Calculated properties

Compound	Space group	System	Theory	Remark	Result
interstitial molecular O2 in amorphous InGaZnO4 quenched at 3 K/ps	-	at a site beside a void where it rests at charge 0 as a triplet O2 molecule, with O bonded to no metal, and O bonded to no metal, Fermi level at the conduction band minimum, against O2 gas	HISS	a learned potential made the glass; not checked against measurements, and a related check on crystals missed; without dispersion; one site in one model	ΔEf (charge 0) 1.11 eV; ΔEf (charge -1) 0.31 eV; ΔEf (charge -2) -0.88 eV
otherwise H-covered 4H-SiC(000-1) with bilayer steps	-	reaction NH3(g) → NH2* + H* (dissociative adsorption; NH2 goes to the Si atom and H to the C atom) at an atom of a step's edge and the lower terrace's nearest (bare Si and bare C), 2.62 nm² cell	HSE06-D3(BJ)//r²SCAN+rVV10	not checked against measurements	ΔE_ads before reaction (negative if bound) -0.21 eV; reaction energy ΔE, separated reactants → product -4.12 eV
antipolar orthorhombic (Pbca) Hf0.25Zr0.75O2 with Ce on 3.12% of the cation sites	-	stress-free, one quasi-random Zr24Hf7CeO64 cell	HSE06 on r²SCAN+rVV10 geometries	not checked against measurements	top of the occupied states relative to that of the polar Pca2_1 phase, anion-aligned -0.12 eV; CBM relative to the polar Pca21 phase's CBM, anion-aligned -0.01 eV
a-In–Ga–Zn–O with cation ratio In:Ga:Zn = 3:1:1	-	O vacancy holding one H (charge -1; with two electrons trapped on metals)	DFT-r2SCAN	not checked against measurements; a learned potential made the glass; without the cell's charged background, about 0.2 eV higher per unit of positive charge; with the core hole its sign may differ; most sites may ionize in a larger cell; some sites include a lasting rearrangement of the glass; most sites are probably less stable than at charge +1	defect-induced change in the average initial-state 1s binding energy of the same oxygen atoms within 4 Å of the defect (mean across 9 sites) -0.08 eV; initial-state chemical shift of the O 1s binding energy (average for neighbouring O atoms up to 4 Å from the defect, relative to their own defect-free values, lower end of the range over 9 sites) -0.18 eV; initial-state O 1s binding energy shift (averaged over O atoms within 4 Å of the defect, relative to the same atoms in the defect-free structure, maximum of 9 sites) 0.07 eV
gaseous NiS	-	name: nickel monosulfide	ωB97X-D3(BJ)	-	d(Ni–S) 1.987 Å
ζ-Nb2O5	-	phosphorus interstitial	DFT-HSE06	this charge state isn't settled	P–O nearest-neighbour bond length for charge +5 1.68 Å; P–O nearest-neighbour bond length for charge +4 1.67 Å; P–O nearest-neighbour bond length for charge +2 1.57 Å; P–O nearest-neighbour bond length for charge -1 1.78 Å
clean (0001) surface of ruthenium	-	reaction [C6H13S]* + Ru(EtCp)2 → EtCp* + [C6H13S]Ru(EtCp) (Ru(EtCp)2 = bis(ethylcyclopentadienyl)ruthenium) at a full inhibitor layer of hexanethiol (bound by HexSH → C6H13S* + ½ H2; 5.7 per nm²), 1.57 nm² cell	rev-vdW-DF2//r²SCAN+rVV10	not checked against measurements; an inhibitor lifts off the surface, over an unknown barrier; from a constrained structure, not a true saddle	ETS relative to the separated reactants 6.89 eV; ΔE‡ (from the adsorbed state) 7.25 eV
gas-phase reaction NiCl2(AsH3) → NiCl2 + AsH3	-	-	a collision-limit estimate on r²SCAN-D4//PBE0-D3(BJ)	not checked against measurements	maximum possible log10 k∞ at 200 °C, k∞ in s⁻¹ 8.3; maximum possible log10 k∞ at 300 °C, k∞ in s⁻¹ 9.5; maximum possible log10 k∞ at 400 °C, k∞ in s⁻¹ 10.4
the bcc Mo(110) / 7.1 F atoms per nm² / bcc W(110) junction	-	listed from the bottom up, strained by up to 0.3%, close-packed rows parallel	PBEsol + Landauer transport	the same calculation in r2SCAN missed its lab check on sharp joins of pure metals; an idealized interface	resistance-area product 1.14 fΩ m²; average probability that an electron coming from the lower Mo is reflected 60.5 %; mean electron reflectance for downward incidence from the upper W 47.1 %; Landauer conductance per unit area 0.4699 ×10¹⁵ S/m²
BaRu4Sb12	Im-3	r2SCAN structure	r²SCAN+SOC + Boltzmann transport with a constant mean free path	the same calculation in r2SCAN missed its lab check; the mean Hall coefficient's sign depends on the scattering that is assumed	ordinary Hall coefficient R0 in the weak-field limit at 295 K (negative for electron-like carriers) -1.98 ×10⁻¹⁰ m³/C
adsorbed BF3 on β-Si3N4(0001) terminated with 6.0 F plus 6.0 NH per nm²	-	coverage 0.67 per nm², intact	r²SCAN+rVV10	-	E_def(surface) 0.02 eV; adsorbate distortion energy 0.02 eV; E_int between the deformed adsorbate and surface -0.43 eV; nonlocal dispersion contribution to the adsorption energy -0.17 eV; ZPE change on adsorption 0.02 eV; top harmonic vibrational wavenumber of the adsorbate 1473 cm^-1
RhAl growth by thermal ALD on mixed Al/Rh-terminated RhAl(110) with the pulse sequence Rh(acac)(CO)2–Al(CH3)2Cl–H2	-	doses: 10 Pa for 2 s then 100 Pa for 10 s then 100 Pa for 10 s, with 5 s purges, acac: acetylacetonate	a mean-field microkinetic model on r²SCAN+rVV10//rev-vdW-DF2 (worse than guessing on published processes)	this model missed its lab check; the model has no sink for the precursor's carbon, so any that stays limits growth; saturation is unsure, as dense layers rebuild the surface; self-limited growth, with solid Al2O3 favoured	net growth per cycle (GPC) of Al at 300 °C 2.4 atoms/nm²; net growth per cycle (GPC) of Rh at 300 °C 2.4 atoms/nm²; net growth per cycle (GPC) of Al at 400 °C 5.5 atoms/nm²; net growth per cycle (GPC) of Rh at 400 °C 5.4 atoms/nm²
Dy2O3	Ia-3	Mo on Dy's site, on the 8a site with 6 O neighbours at a mean 2.28 Å	DFT-HSE06	-	full width at half maximum of the emission band at 300 K for electron capture at charge +2 0.70 eV
theta-Al2O3	-	vacancy on the aluminum sublattice neighboring a vacancy on the oxygen sublattice, charge -2, spin 1/2, on the Al site with 4 O at a mean 1.77 Å and the O site with 3 Al at a mean 1.83 Å, about Cs symmetry, nucleus: O with 4 Al at 1.81 to 2.02 Å, 1.99 Å from the atom with the most spin	r²SCAN on HSE06 geometries	-	¹⁷O nuclear quadrupole coupling e²Qq/h -1.35 MHz; ∫(ρ↑ − ρ↓) dV over the atom's Voronoi cell 0.067 electrons
As-doped Mo(111) (one substitutional dopant, site 5.2 Å below the surface)	-	-	rev-vdW-DF2	-	height of As relative to the top atomic plane of the clean surface -5.17 Å; Δr(As) relative to the lattice site 0.02 Å; shortest As–Mo distance 2.66 Å; net charge on arsenic (Bader partitioning) -0.69 e; max. host atom displacement 0.03 Å
gas-phase dissociative electron attachment e⁻ + Mo(NtBu)Me2 → Mo(NtBu)Me⁻ + CH3	-	-	PBE0-D3(BJ)//ωB97X-D3(BJ)	not checked against measurements	thermochemical onset at 0 K 1.94 eV
Al,Ta-codoped polar orthorhombic HfO2 (Pca2₁) with 6.25% Al and 6.25% Ta on the cation sites	-	stress-free, one quasi-random Hf28Al2Ta2O64 cell	DFT-HSE06	not checked against measurements	one third of the trace of the optical dielectric tensor 4.41
NbSi2	P6422	(10-11) surface, outer planes as cut: Si/Si/Si/NbSi at depths of 0.0/0.1/0.7/1.2 Å	rev-vdW-DF2	not checked against measurements	surface energy per unit area (at mid-range chemical potentials) 2.19 J/m2; surface energy per unit area (Si-poor limit) 2.26 J/m2; surface energy per unit area (Si-rich limit) 2.11 J/m2
the reaction CH3CCH* → CH2CCH* + H* on Al-terminated RuAl(100)	-	-	rev-vdW-DF2	this method missed its lab check; the program warned about an electronic state	activation energy from the adsorbed reactant 1.47 eV
Ti(OiPr)4 adsorbed on bare cubic TaN(100), distorted	-	coverage 0.65 per nm², intact	r²SCAN+rVV10	the thin slab distorts; the surface is metastable, as it has a lower form	net charge of the adsorbed species by Bader partitioning -1.03 e; ΔΦ_ads -0.90 eV
the gas-phase dissociation CH2ClI⁺ → CH2Cl + I⁺	-	-	ωB97M-V//ωB97X-D3(BJ)	not checked against measurements	E_diss at 0 K 2.68 eV
Σ83 (119)[1-10] symmetric tilt grain boundary in diamond-cubic C	-	-	DFT-r2SCAN	not checked against measurements	work of separation of the perfect crystal along the grain boundary planes 13.04 J/m2
Al3Ni	Pnma	0.2 at.% excess Ni	PBEsol + transition-state theory with r²SCAN vibrations	the same calculation in r2SCAN missed its lab check on diffusion in compounds; leaves out a mechanism that could be faster; a lower path may exist	Ea of the net-transport (non-tracer) diffusivity of Al along a at 300 °C 1.88 eV; log10 of the mass-transport (non-tracer) diffusion coefficient of Al along the a axis in cm²/s at 100 °C -27.4; log10 of the mass-transport (non-tracer) diffusion coefficient of Al along the a axis in cm²/s at 300 °C -18.5; log10 of the mass-transport (non-tracer) diffusion coefficient of Al along the a axis in cm²/s at 400 °C -16.1
O at the Σ3 (111)[1-10] symmetric tilt grain boundary in fcc Cu	-	one solute atom per 0.66 nm²	DFT-r2SCAN	this method missed its lab check	segregation energy at the most stable site, relative to an interstitial site in bulk Cu (negative = favorable segregation) -0.09 eV